W7Nb (space group P4/mmm, no. 123), Mo substituting for W (site 4 of 4), 1 in 28 by r²SCAN+SOC (remark: doubtful: it includes the strain energy of another functional's geometry) -> substitution energy -0.02 eV